First-principles data

1. rhombohedral Zr2Fe3Co in R-3m, #166: r2SCAN shear modulus 74 GPa, Young's modulus 189 GPa
2. rhombohedral digallium trisulfide (Ga2S3) in R-3m, #166: DD-r2SCANH with spin-orbit coupling excess of the least direct gap over the band gap by DD-r2SCANH 0.44 eV
3. orthorhombic Zn5S3F4 in C2221, #20: an optimally tuned hybrid (PBE-based, with a spin-orbit correction) theoretical excess of the least direct gap over the band gap, by the optimally tuned hybrid 0.00 eV
4. tetragonal ordered MgSn0.5Si0.5N2 in I-42m, #121: r2SCAN density 4.33 g/cm³, energy above competing phases 74 meV/atom, cohesive energy 4.67 eV/atom
5. B6As in R-3m: r2SCAN volume 9.2 Å³ per atom
6. Ti2Ni4Pd5Al in P4/mmm: r2SCAN formation energy -0.53 eV per atom
7. trigonal Hf2Ru(0001) in P-3m1, #164: PBEsol surface energy 2.03 J/m²
8. CsSiF5 in R3m: r2SCAN+rVV10 formation energy -3.41 eV per atom
9. tetragonal Hf3Cu2Ag in P4/nmm, #129: r2SCAN formation energy -0.07 eV per atom
10. monoclinic RbSc3Te5 in C2/m, #12: HSE06 theoretical band gap 1.11 eV
11. CaUZr22O24N16 in P1: r2SCANh theoretical band gap 2.89 eV
12. cubic TiPd2Be in Fm-3m, #225: r2SCAN theoretical band gap 0.00 eV
13. zinc-blende carborundum: r2SCAN+rVV10 density 3.23 g/cm³, energy above competing phases -318 meV/atom, cohesive energy 6.59 eV/atom; vs measured: density 3.21 g/cm³ (3C), cohesive energy 6.15 eV per atom (zincblende)
14. triclinic Y2Ni6Rh6As8H in P1, #1, NM calculation: r2SCAN density 8.90 g/cm³, cohesive energy 4.66 eV/atom, states at Fermi level 0.458 per eV per atom
15. monoclinic KSc21Te32 in P2/m, #10: r2SCAN+rVV10 bulk modulus 41 GPa
16. trigonal Mg10Zn10W6ON24Te in P3, #143, neutral vacant Zn site (Vac_{Zn}), Zn-rich: r2SCAN formation energy 2.57 eV
17. Na3Er4CuPd24O32 in Imm2: HSE06 (remark: 4f moments left out) magnetic moment 0.00 μB per atom
18. monoclinic ordered Mg0.75Zn1.25PtO4(001) in P2, #3: r2SCAN surface energy 1.59 J/m²
19. orthorhombic BeB2ON2 in Cmc21, #36: r2SCAN magnetic moment 0.00 μB per atom
20. monoclinic GaReO4 in C2/m, #12: HSE06 theoretical band gap 0.67 eV
21. trigonal KPtGa2 in P-3m1, #164: HSE06 theoretical band gap 0.00 eV
22. monoclinic CuGaSiTe4 in Pc, #7: HSE06 theoretical band gap 1.46 eV
23. monoclinic Rb2GdLuO4 in P2/m, #10: r2SCAN+rVV10 largest atomic moment 6.86 μB, magnetisation 0.00 T, lead of parallel spins over the best other order -2 meV per magnetic atom
24. SrLaNiCuGe2N2 in Pmm2, (111) surface: RPBE adsorption energy of N by RPBE 0.63 eV